First-principles data

HSE run on I4 Li2 Sr1 (space group C2/m) finished: theoretical E_gap = 5.06 eV
GGA-PBEsol run on Na2 S2 Se1 Te1 Y2 (space group Amm2) finished: volume = 24.5 Å³ per atom